Simulation summary

We ran GGA-PBEsol on AgAs3O6 (space group P2/m) and found that its wavenumber of the lowest-lying optical phonon at the Brillouin zone centre (negative if imaginary) is -192.6 1/cm.
When Al2BAs3 (space group P3m1) (+0.5% uniaxial strain along [0001]) is calculated with r²SCAN, the wavenumber of the lowest-lying optical phonon at the Brillouin zone centre (negative if imaginary) is 70.89 1/cm, the mean κ_lat (T = 300 K) is 35.42 W/(m·K), the κ_ph(300 K) perpendicular to the c axis is 37.55 W/(m·K), the lattice thermal conductivity parallel to c (300 K) is 31.16 W/(m·K) and the average κ_L at 300 K (isotopically pure) is 35.60 W/(m·K).
We ran EAM (force field) on L10 AuCu (space group P4/mmm) (-1% uniaxial strain along [110]) and found that its wavenumber of the lowest-lying optical phonon at the Brillouin zone centre (negative if imaginary) is 133.2 1/cm.
We ran optPBE-vdW on VN (space group I4₁md) and found that its wavenumber of the lowest-lying optical phonon at the Brillouin zone centre (negative if imaginary) is 285.1 1/cm.
When K₅AgO₂S (space group P4/mmm) is calculated with r²SCAN, the wavenumber of the lowest-lying optical phonon at the Brillouin zone centre (negative if imaginary) is 52.25 1/cm.
When SrCaAu2Zn (space group Imm2) (+2% uniaxial strain along [001], other dimensions held) is calculated with GGA-PBEsol, the wavenumber of the lowest-lying optical phonon at the Brillouin zone centre (negative if imaginary) is 55.05 1/cm.
When ZrCuSi₂ (space group P4/nmm) is calculated with r²SCAN, the wavenumber of the lowest-lying optical phonon at the Brillouin zone centre (negative if imaginary) is 142.3 1/cm.
When HfZrCS (space group P6₃mc) is calculated with PET-MAD-S 1.6 (machine-learned potential), the wavenumber of the lowest-lying optical phonon at the Brillouin zone centre (negative if imaginary) is 76.65 1/cm.
We ran r²SCAN on BeZn4S2Se3 (space group R3m) and found that its wavenumber of the lowest-lying optical phonon at the Brillouin zone centre (negative if imaginary) is 42.10 1/cm.
When HfV₂PtS₈ (space group C2/m) is calculated with GGA-PBEsol, the wavenumber of the lowest-lying optical phonon at the Brillouin zone centre (negative if imaginary) is -78.01 1/cm.
When GaSeI (space group P21/m) is calculated with HSE06+D3, the wavenumber of the lowest-lying optical phonon at the Brillouin zone centre (negative if imaginary) is 33.69 1/cm.
We ran r²SCAN on Au₃Cu₅ (space group Cmmm) ((001) in-plane biaxial strain of -1.2%) and found that its wavenumber of the lowest-lying optical phonon at the Brillouin zone centre (negative if imaginary) is 57.63 1/cm.
When TaPt (space group P4/nmm) (+3% biaxial strain in the (100) plane) is calculated with EAM (force field), the wavenumber of the lowest-lying optical phonon at the Brillouin zone centre (negative if imaginary) is 77.91 1/cm.
When Ca₂V₂O₇ (space group P1̄) ([010] axis strained uniaxially by +3%) is calculated with GGA-PBEsol, the wavenumber of the lowest-lying optical phonon at the Brillouin zone centre (negative if imaginary) is 69.92 1/cm, the average electronic part of the relative permittivity is 4.030 and the long-wavelength refractive index n_∞ averaged over polarisation directions is 2.008.
We ran GGA-PBEsol on ZrIrLiAl (space group F4̄3m) (at the lattice parameters of ZrIrCuAl) and found that its wavenumber of the lowest-lying optical phonon at the Brillouin zone centre (negative if imaginary) is 158.4 1/cm.
When delafossite AgAlO2 (space group R-3m) is calculated with DFT-LDA, the wavenumber of the lowest-lying optical phonon at the Brillouin zone centre (negative if imaginary) is 104.3 1/cm, the average electronic part of the relative permittivity is 5.984, the long-wavelength refractive index n_∞ averaged over polarisation directions is 2.446 and the linear birefringence (e-ray index minus o-ray index) is -0.227.
When InGaAsP (space group P-4m2) (+1.5% uniaxial strain along [001]) is calculated with HSE, the wavenumber of the lowest-lying optical phonon at the Brillouin zone centre (negative if imaginary) is 54.39 1/cm.
We ran HSE on AlBSb₂ (space group P4̄m2) and found that its wavenumber of the lowest-lying optical phonon at the Brillouin zone centre (negative if imaginary) is 56.56 1/cm.
When VPd₂Ni₂ (space group C2/m) is calculated with r²SCAN, the wavenumber of the lowest-lying optical phonon at the Brillouin zone centre (negative if imaginary) is 155.0 1/cm.
We ran MACE-MPA-0 (machine-learned potential) on SrNiGe (space group P4/nmm) and found that its wavenumber of the lowest-lying optical phonon at the Brillouin zone centre (negative if imaginary) is 34.33 1/cm.
When AlB2-type ScB₂ ([0001] axis strained uniaxially by -1.5%) is calculated with SevenNet-0 (machine-learned potential), the wavenumber of the lowest-lying optical phonon at the Brillouin zone centre (negative if imaginary) is 316.1 1/cm.
When HfTa₃Ga₄Sb₄ (space group I4mm) is calculated with GGA-PBEsol, the wavenumber of the lowest-lying optical phonon at the Brillouin zone centre (negative if imaginary) is 76.02 1/cm.
We ran GGA-PBEsol on wurtzite ZnO (space group P63mc) (+1.2% biaxial strain in the (10-10) plane) and found that its wavenumber of the lowest-lying optical phonon at the Brillouin zone centre (negative if imaginary) is 88.27 1/cm.
We ran r²SCAN+rVV10 on Ga2Se2Te (space group R-3m) (-0.5% biaxial strain in the (0001) plane) and found that its wavenumber of the lowest-lying optical phonon at the Brillouin zone centre (negative if imaginary) is -42.31 1/cm.